DFT results

compound; system; functional; remark; result
Si vacancy near the HfO2/Si(001) interface; 1.6 Å into the Si from interface 2, the lower (001) face of Si against HfO2, at a site bonded to 4 Si; DFT (r2SCAN); "one site in one model; a metastable level in HSE06; a nearby site is lower; a lower state of another sort isn't counted; includes a wider rearrangement of the stack; not converged with the cell's size; a charge may be bound only by the small cell; the same calculation in HSE06 missed its lab check"; Fermi energy relative to the Si VBM at which charge states 0 and -1 are equally stable 0.20 eV
Si vacancy near the SiO2/Si(111) interface; 4.0 Å from interface 1 into the Si, bonded to 4 Si atoms; DFT (r2SCAN); "one site in one model; a nearby site is lower; a lower state of another sort isn't counted; the same calculation in HSE06 missed its lab check"; Fermi energy relative to the Si VBM at which charge states 0 and -1 are equally stable 0.54 eV
O vacancy near the interfaces of HfO2 over SiO2 on Si(001); 0.4 Å into amorphous SiO2 from interface 3 (second SiO2/HfO2 interface), site bonded to 2 Hf and 1 Si; TASK; "one site in one model; a metastable level in HSE06; not converged with the cell's size; the same calculation in HSE06 missed its lab check"; Fermi energy relative to the Si VBM at which charge states +2 and +1 are equally stable 0.78 eV
interstitial H near the interfaces of ZrO2 over SiO2 on Si(001); 2.1 Å into amorphous SiO2 from interface 2 = first SiO2/ZrO2 boundary, +1 state bonded to 1 O, -1 state bonded to 1 Zr; DFT (r2SCAN); "one site in one model; the same calculation in HSE06 missed its lab check"; Fermi energy relative to the Si VBM at which charge states +1 and -1 are equally stable 0.19 eV
O vacancy near the interfaces of Al2O3 over SiO2 on Si(001); interface no. 4, lower (001) face of Si/amorphous SiO2, 0.9 Å from the interface into the SiO2, site coordinated by 2 Si; hybrid DFT (HSE06); "one site in one model; one charge is only metastable; includes a wider rearrangement of the stack; not converged with the cell's size; this method missed its lab check"; "Fermi energy relative to the Si VBM at which charge states +1 and 0 are equally stable -1.90 eV; (+1/0) charge transition level below the CBM of Si 3.02 eV; ε(+1/0) − E_VBM, a-Al2O3 1.27 eV; separation between the amorphous Al2O3 conduction-band edge and the +1/0 trap level, E_C − E_t 4.17 eV; ε(+1/0) − E_VBM, a-SiO2 1.76 eV; separation between the amorphous SiO2 conduction-band edge and the +1/0 trap level, E_C − E_t 5.71 eV"
Si4O5N2/Si(001) interface with a nearby nitrogen vacancy; 1.7 Å from interface 1 in a-Si4O5N2, coordinated by 3 Si; hybrid DFT (HSE06); "one site in one model; the carrier is trapped on other atoms nearby; its rebonding leaves an atom further out short of a bond; this method missed its lab check"; "Fermi energy relative to the Si VBM at which charge states +1 and 0 are equally stable 0.69 eV; (+1/0) charge transition level below the CBM of Si 0.43 eV; ε(+1/0) − E_VBM, a-Si4O5N2 3.14 eV; separation between the amorphous Si4O5N2 conduction-band edge and the +1/0 trap level, E_C − E_t 2.87 eV"
a Si vacancy near the interface of Al2O3 on Si(001); 8.6 Å into the Si from interface 2, the lower (001) face of Si against Al2O3, at a site bonded to 4 Si; HISS; "one site in one model; one charge is only metastable; a nearby site is lower; a lower state of another sort isn't counted; not converged with the cell's size; the same calculation in HSE06 missed its lab check"; Fermi energy relative to the Si VBM at which charge states -2 and -3 are equally stable 1.77 eV